## NbN [P-6m2], V_Nb–O complex, O next to 2 Nb and 4 N
DFT-r2SCAN results
nearest O–Nb separation: 1.90 Å
nearest O–N separation: 2.35 Å
distance from O to the nearest ideal Nb lattice site (vacant): 1.36 Å

## Nb [Im-3m], Ta_Nb-O_i pair, 108-site supercell, 2.24 Å apart, sharing 4 host neighbours, O beside 5 Nb
DFT-r2SCAN results
nearest O–Nb separation: 2.06 Å